First-principles data

CaPdBi3 (Amm2); r2SCAN+rVV10; shortest Pd–Bi bond length: 2.80 Å; shortest Ca–Pd bond length: 3.13 Å
Sc2(CO3)3 (I213); r2SCAN; shortest C–O bond length: 1.25 Å; shortest Sc–O bond length: 2.14 Å
Rb2TcIBr5 (#107); r2SCAN+rVV10; shortest Tc–Br bond length: 2.52 Å; shortest Tc–I bond length: 2.72 Å; shortest Rb–I bond length: 3.73 Å
Ni4Ir3Zn (C2/m); r2SCAN; shortest Ni–Ir bond length: 2.51 Å; distance between nearest nickel atoms: 2.52 Å; shortest Ir–Zn bond length: 2.58 Å
Mg6Pd2Sn (Immm); r2SCAN; shortest Mg–Pd bond length: 2.59 Å; shortest Pd–Sn bond length: 2.78 Å; shortest Mg–Sn bond length: 3.00 Å
Ba8RhPdPt2 (Cmmm); r2SCAN; shortest Ba–Rh bond length: 3.08 Å; shortest Ba–Pt bond length: 3.13 Å; shortest Ba–Pd bond length: 3.18 Å
Fe2Pd3Ag (P4/mmm); r2SCAN; shortest Fe–Pd bond length: 2.63 Å; distance between nearest silver atoms: 2.77 Å
AgBi(IO3)4 (#9); r2SCAN+rVV10; shortest I–O bond length: 1.81 Å; shortest Ag–O bond length: 2.32 Å; shortest Bi–O bond length: 2.33 Å
Cr2Ni9Zn (P4/mmm); r2SCAN; shortest Cr–Ni bond length: 2.48 Å; distance between nearest nickel atoms: 2.49 Å; shortest Ni–Zn bond length: 2.49 Å
KBiP4O12 (P21/c); r2SCAN; shortest P–O bond length: 1.49 Å; shortest Bi–O bond length: 2.35 Å; shortest K–O bond length: 2.72 Å
Li2CaNpS4 (#119); r2SCAN; shortest Np–S bond length: 2.63 Å; shortest Ca–S bond length: 2.74 Å; shortest Li–S bond length: 2.74 Å
La3Ir2Si4 (#12); r2SCAN; shortest Ir–Si bond length: 2.36 Å; shortest La–Si bond length: 3.17 Å; shortest La–Ir bond length: 3.18 Å
Pd4AuSe (C2/c); r2SCAN; shortest Pd–Se bond length: 2.43 Å; shortest Pd–Au bond length: 2.73 Å
BaCu2Zn9 (#141); r2SCAN; shortest Cu–Zn bond length: 2.52 Å; shortest Ba–Zn bond length: 3.36 Å
CsBa2Ni2H11 (I4/mmm); r2SCAN; shortest Ni–H bond length: 1.52 Å; shortest Ba–H bond length: 2.76 Å; shortest Cs–H bond length: 2.99 Å
Y10Ge3Se7 (#12); r2SCAN; shortest Y–Ge bond length: 2.82 Å; shortest Y–Se bond length: 2.90 Å
La2Pt2Cu (#12); r2SCAN; shortest Pt–Cu bond length: 2.51 Å; shortest La–Pt bond length: 3.01 Å
BaCuBr4 (#119); r2SCAN+rVV10; shortest Cu–Br bond length: 2.42 Å; shortest Ba–Br bond length: 3.28 Å
SrMn3Al9 (C2/m); r2SCAN; shortest Mn–Al bond length: 2.58 Å; shortest Sr–Al bond length: 3.19 Å
Rb2AgYF6 (P21/c); r2SCAN; shortest Y–F bond length: 2.17 Å; shortest Ag–F bond length: 2.43 Å; shortest Rb–F bond length: 2.82 Å
Hf2IrAl8 (#123); r2SCAN; shortest Ir–Al bond length: 2.49 Å; distance between nearest aluminum atoms: 2.75 Å; shortest Hf–Al bond length: 2.88 Å
Ca2RuPt3Si4 (#115); r2SCAN; shortest Pt–Si bond length: 2.42 Å; shortest Ru–Si bond length: 2.42 Å; shortest Ca–Pt bond length: 3.16 Å
Sc2Mn4Si3C3 (#15); r2SCAN; shortest Mn–C bond length: 1.97 Å; shortest Sc–C bond length: 2.23 Å; shortest Mn–Si bond length: 2.53 Å
Ir2In3 (#71); r2SCAN; distance between nearest iridium atoms: 2.59 Å; shortest Ir–In bond length: 2.65 Å
CuGaAlO4 (#91); r2SCAN; shortest Ga–O bond length: 1.84 Å; shortest Al–O bond length: 1.85 Å; shortest Cu–O bond length: 1.96 Å
CaAg2Se2 (#164); r2SCAN; shortest Ag–Se bond length: 2.75 Å; shortest Ca–Se bond length: 2.97 Å
RbNdSi(CN2)4 (#82); r2SCAN; shortest C–N bond length: 1.18 Å; shortest Si–N bond length: 1.71 Å; shortest Nd–N bond length: 2.49 Å; shortest Rb–C bond length: 3.32 Å
K2AuNbSe4 (#70); r2SCAN+rVV10; shortest Nb–Se bond length: 2.43 Å; shortest Au–Se bond length: 2.61 Å; shortest K–Se bond length: 3.41 Å
LiMoF4 (P21/c); r2SCAN+U; shortest Li–F bond length: 2.01 Å; shortest Mo–F bond length: 2.03 Å
terlinguaite (Hg2OCl); r2SCAN+rVV10; shortest Hg–O bond length: 2.01 Å; shortest Hg–Cl bond length: 2.50 Å
Co3Au2Ga8 (#65); r2SCAN; shortest Co–Ga bond length: 2.42 Å; shortest Au–Ga bond length: 2.60 Å
Zr2V3Ir (#194); r2SCAN; distance between nearest vanadium atoms: 2.54 Å; shortest V–Ir bond length: 2.62 Å; shortest Zr–V bond length: 3.01 Å